Crystal & Symmetry & System & Method & Remark & Result \\
\hline
AlH2(CH2CHCH2) adsorbed on Al/Ir-terminated IrAl(110) & - & - & RPBE//rev-vdW-DF2 & the same calculation in rev-vdW-DF2 missed its lab check on binding energies; a bond is so stretched that an adsorbate may be little more than its pieces & harmonic free energy of adsorption at 10 Pa (200 °C) -1.64 eV; harmonic free energy of adsorption at 10 Pa (300 °C) -1.38 eV; harmonic free energy of adsorption at 10 Pa (400 °C) -1.13 eV \\
SiBr3CH3 surface species on tetragonal MoSi2(110) with Mo and Si in the outermost layer & - & - & optB88-vdW//rev-vdW-DF2 & the same calculation in rev-vdW-DF2 missed its lab check & adsorption energy (negative if bound) -2.33 eV; formation energy (against CH4(g), SiH4(g), HBr(g) and H2(g)) -4.65 eV \\
reaction Ru(acac)2(CO)2* → Ru(acac)(CO)2* + acac* on Ru(10-15) & - & acac: acetylacetonate & harmonic transition-state theory on RPBE//rev-vdW-DF2 & DFT didn't follow the whole path; the reactant is unbound in this method, so this means little & log10 of the forward rate constant in s⁻¹ (200 °C) 12.5; log10 of the forward rate constant in s⁻¹ (300 °C) 12.5; log10 of the forward rate constant in s⁻¹ (400 °C) 12.5 \\
diamond cubic Si & - & Ru_i, charge 0, spin 1, about Td symmetry, nucleus: Si with 4 Si at 2.35 to 2.36 Å, 4.73 Å from the atom with the most spin, mean of 4 alike & r2SCAN on HSE06 geometries & - & net spin on the atom (in its Voronoi cell) -0.003 electrons \\
an isolated pair of neutral Ge and Cs atoms & - & lowest electronic state found, relative to the separate atoms & scalar-relativistic MP2 & not checked against measurements & interaction energy (1.3 Å apart) 64.11 eV; interaction energy (1.4 Å apart) 44.44 eV; interaction energy (1.5 Å apart) 30.81 eV; interaction energy (1.6 Å apart) 21.34 eV; interaction energy (1.8 Å apart) 10.17 eV; interaction energy (2 Å apart) 4.725 eV \\
gaseous MoF3Cl & - & name: chlorotrifluoromolybdenum & ωB97M-V without VV10//ωB97X-D3(BJ) & not checked against measurements & mean static electronic polarizability 7.88 Å³ \\
2×1-reconstructed Ge(001), otherwise H-terminated & - & reaction Cl* + H* → HCl(g) (recombinative desorption) with one atom from each of two neighbouring top atoms that aren't dimerised (GeH-Cl and GeH-H), A = 2.56 nm² per surface cell & HSE06-D3(BJ)//r2SCAN+rVV10 & r2SCAN+rVV10 missed its lab check on barriers; a lower path may exist & activation barrier 2.01 eV; reverse barrier (from the adsorbed products) 1.62 eV \\
bare Cu(111) surface & - & reaction Ru(EtCp)2 → C14H17Ru* + H* (by C-H scission; Ru(EtCp)2 = bis(ethylcyclopentadienyl)ruthenium) at a full inhibitor layer of butylphosphonic acid (bound by BuPO3H2 → PC4H10O3* + ½ H2; 5.4 per nm²), less one molecule per cell,, cell footprint 1.48 nm², gas pressure set to 10 Pa & transition-state theory on r2SCAN+rVV10 & not checked against measurements; an unconfirmed saddle; the inhibitors move aside, over an unknown barrier; the reference layer relaxed to a lower form; with estimated vibrations & Arrhenius activation energy of the reaction from the adsorbed state (250 °C) 2.47 eV; log10 of the prefactor of the reaction from the adsorbed state in s⁻¹ (250 °C) 13.9; log10 of the rate constant of the reaction from the adsorbed state in s⁻¹ (250 °C) -9.9; log10 of the reverse rate constant in s⁻¹ (250 °C) 9.3; log10 of the reaction probability per collision (250 °C) -24.1 \\
bare Mo(110) surface & - & reaction Mo(PhEt)2 → C16H19Mo* + H* (by C-H scission; Mo(PhEt)2 = bis(ethylbenzene)molybdenum) at a full inhibitor layer of aniline (bound by aniline → C6H6N* + ½ H2; 2.6 per nm²), A = 1.54 nm² per cell & optB88-vdW//r2SCAN+rVV10 & not checked against measurements; a spectator ligand has slipped on or left its metal; a structure isn't fully relaxed; an unconfirmed saddle; the inhibitors move aside, over an unknown barrier & transition-state energy (relative to the separated reactants) 1.43 eV; shift of the transition-state energy by the inhibitor (inhibited less uninhibited surface, each at its best site) 4.29 eV \\
4H-SiC & No. 186 & Ga_C, 4H host, defect with net charge -1 on the hexagonal carbon lattice site & HSE & - & on-site force constant of Ga (softest direction) 24.9 eV/Å²; on-site force constant of Ga (intermediate direction) 26.2 eV/Å²; on-site force constant of Ga (stiffest direction) 26.2 eV/Å² \\
a-Al2O3 with a surface OH coverage of 7.2 per nm² & - & reaction HCOOH → O2CH* + H* (by O-H scission), A = 1.11 nm² per cell & rev-vdW-DF2//r2SCAN+rVV10 & not checked against measurements; one patch of a glass that a learned potential made; the slab has a lower form & reaction energy (from the separated reactants to the adsorbed products, with the surface annealed) -1.35 eV \\
the aqueous cleavage of the Si-O bond of Si(OH)2-O in the ring Si(OH)2O(Si(OH)2O) (a cluster model of strained SiO2) by F⁻ & - & 3 further explicit waters, etchant at 1 mol/L, associative path & LC-ωPBE-D3(BJ)/SMD//B3LYP-D4 & this method missed its lab check & Gibbs energy of the reactant complex relative to the separated reactants (25 °C) 2.5 kJ/mol; Gibbs energy of the first transition state relative to the separated reactants (Si-F forms, 25 °C) 27.4 kJ/mol; Gibbs energy of the intermediate relative to the separated reactants (adduct, 25 °C) -31.9 kJ/mol; Gibbs energy of the second transition state relative to the separated reactants (Si-O breaks, 25 °C) -22.8 kJ/mol; Gibbs energy of the product complex relative to the separated reactants (25 °C) -61.6 kJ/mol \\
β-Si3N4(0001) with 6.0 NH2 and 6.0 NH per nm² & - & reaction N-H* + BCl3 → N-BCl2* + HCl (first ligand exchange), 1.50 nm² cell & ωB97M-V//r2SCAN+rVV10 & r2SCAN+rVV10 missed its lab check on barriers; the saddle may be that of another motion & activation barrier (from the adsorbed state) 0.99 eV; transition-state energy (relative to the separated reactants) -0.74 eV; reverse barrier (from the adsorbed products) 0.18 eV \\
reaction SiCl3* → SiCl2* + Cl* on Si-terminated ZrSi2(021) (axes c < a < b) & - & - & optB88-vdW//rev-vdW-DF2 & not checked against measurements & reaction energy (each species adsorbed separately) -0.58 eV \\
the gas-phase ion-pair formation e⁻ + SnH2Me2 → SnHMe2⁺ + H⁻ + e⁻ & - & - & CCSD(T)//ωB97X-D3(BJ) & not checked against measurements & thermochemical threshold energy at 0 K 9.25 eV \\
interstitial oxygen in amorphous In2O3 & - & at a site where it rests at charge 0 as a peroxide ion, with O bonded to In at 2.24 Å, In at 2.37 Å, In at 2.47 Å, and O bonded to In at 2.28 Å, In at 2.29 Å, In at 2.31 Å & r²SCAN & a learned potential made the glass; not checked against measurements, and a related check on crystals missed; a single hole may be bound too weakly; one site in one model & effective correlation energy U -0.27 eV \\